DFT results

[LDA] Pd6Ge2Si (space group P-62c) (remark: doubtful: it includes the strain energy of another functional's geometry): energy relative to the P-62m order with 50% unlike pairs = 30.62 meV/atom